DFT results

Compound & Space group & Case & Functional & Remark & Result \\
\hline
sapphire (Al$_{2}$O$_{3}$) & - & $\mathrm{V_{O}}$-$\mathrm{F_{O}}$, μ$_{tot}$(q = +3) = 0 μB, μ$_{tot}$(q = +2) = 1 μB, q = +2 in a metastable atomic configuration & DFT-r2SCAN & the pair isn't bound at some charges; such energies were too low in their lab check & vertical photoluminescence energy for electron capture at charge +3 2.65 eV; vertical photoionization energy for electron emission from charge state +2 6.02 eV; classical (Franck-Condon) emission energy for radiative hole capture at charge +2 1.13 eV; vertical absorption energy for exciting a valence band electron to the defect at charge +3 4.50 eV \\
NiSi & Pnma, orthorhombic & C-O pair (both atoms off-center substitutionals on Ni sites), MnP-type structure, 96-site supercell & RPBE on rescaled r2SCAN geometries & not checked against measurements; may include binding to the vacancies beside the guests; the two sharing one site, which wasn't tried, may be lower; the interaction reaches far, so further shells and periodic images may matter; only an order of magnitude, with no vibrational entropy & log₁₀ K$_{pair}$ at 100 °C (dilute-limit equilibrium ratio of pair concentration to the product of isolated-solute concentrations, all per host atom) 18.5; log₁₀ K$_{pair}$ at 400 °C (dilute-limit equilibrium ratio of pair concentration to the product of isolated-solute concentrations, all per host atom) 10.4 \\